Q: What does rev-vdW-DF2 give for *RuCl2(CO)3 decomposition to *RuCl2(CO)2 + *CO over the Al-terminated (100) facet of RuAl already covered by 3.7 Cl adatoms per nm² (supercell area of 1.07 nm²) (remark: the search may have missed a lower arrangement of the layer)?
A: The length of the breaking Ru-C bond in the transition state is 2.76 angstrom, the imaginary frequency of the transition state (magnitude, rigid slab) is 50 1/cm, the total net Bader charge of the adsorbed species in the TS geometry is -2.65 e and the zero-point energy correction to the forward activation energy is -0.01 eV.

Task: estimate the rev-vdW-DF2 result for the reaction Ru(CH2CHCH2)2(cod)* → Ru(CH2CHCH2)(cod)* + CH2CHCH2* on Ru(0001) precovered with 10.1 H per nm² (1.59 nm² cell, cod: 1,5-cyclooctadiene) (remark: the search may have missed a lower arrangement of the layer).
Answer: length of the breaking Ru-C bond in the transition state 2.58 angstrom, imaginary frequency of the transition state (magnitude, rigid slab) 75 1/cm, total net Bader charge of the adsorbed species in the TS geometry -0.09 e and zero-point energy correction to the forward activation energy -0.13 eV